Calculated properties

amorphous InGaZnO4 generated with a cooling rate of 270 K/ps, O atom (bonded to 2 In and 2 Zn; 3.83 Å from the defect) at an O vacancy holding two H (charge 0; as two H on metals; the missing O was bonded to 2 In and 1 Ga; nearest metals Ga at 1.8 Å, In at 2.3 Å, Zn at 2.8 Å, In at 2.9 Å and Zn at 3.5 Å) by LAK on r2SCAN geometries (remark: such values missed their lab check; a learned potential made the glass; includes a lasting rearrangement of the glass) -> oxygen-17 quadrupolar coupling C_Q 1.61 MHz
aqueous conversion of [WO(C4H4O5)(OH)2] (distorted octahedral, singlet, ligand bound by 1 alcohol O and 2 carboxyl O, protonated at carboxyl O) to [WO(C4H4O5)(OH)2(H2O)] (octahedral, singlet, ligand bound by 1 alcohol O and 1 carboxyl O, protonated at carboxyl O), balanced by liquid water; ligand, in any protonation state: L-malate by PBE0-D3(BJ)/SMD//B3LYP-D4 with no outer waters (remark: not checked against measurements) -> standard Gibbs energy change (ΔG°, 25 °C) 8.1 kJ/mol
Cu (Fm-3m), freestanding 0.21 nm thick membrane with (111) surface orientation, made, 1 ML thick by RPBE on rescaled r2SCAN geometries -> Fermi-level DOS per atom 0.285 states/(eV atom)
reaction SiH3SiH2SiH2* → SiH3SiH2* + SiH2* on Si/Ti-terminated C54-TiSi2(131) (axes a < b < c) by optB88-vdW//rev-vdW-DF2 (remark: not checked against measurements; a bond is so stretched that an adsorbate may be little more than its pieces; an adsorbate has partly split) -> energy of reaction with all species adsorbed separately -0.72 eV
B1-phase Al0.83Sc0.17N with In occupying 12.5% of cation sites, relaxed lattice parameters and positions (zero stress), one Al34Sc8In6N48 SQS, no configurational averaging by r2SCAN meta-GGA (remark: not checked against measurements) -> lattice parameter a 4.223 Å
Sc/Nb co-doped orthorhombic Pbcn HfO2 with 6.25% Sc and 6.25% Nb on the cation sites, relaxed lattice parameters and positions (zero stress), one Hf28Sc2Nb2O64 SQS, no configurational averaging by r2SCAN+rVV10 (remark: not checked against measurements) -> calculated electronic band gap (counting any defect levels) 4.07 eV
[Co(C2H7NO)2(H2O)2]²⁺ dissolved in water, octahedral, quartet, ligand bound by 2 alcohol OH and 2 amine N, protonated at coordinated alcohol O ×2; ligand, in any protonation state: ethanolamine by B3LYP-D4/C-PCM with no outer waters -> Co–N coordination bond length for the ligand's amine group 2.125 Å, bond length from Co to the ligand's alcohol OH 2.182 Å, d_min(Co–OH2) 2.123 Å, longest Co–O(H2O) bond 2.157 Å
tetragonal BaO3Ti (P4mm), S incorporated on the O sublattice, at the 1b position with 2 titanium neighbors averaging 2.05 Å away, atoms exchanged with the elements in their pure form by rev-vdW-DF2 with HSE06 band edges (remark: the perfect host is probably unstable at 0 K; not checked against measurements) -> midgap formation energy 4.22 eV, lowest-formation-energy charge state at midgap 0.00 e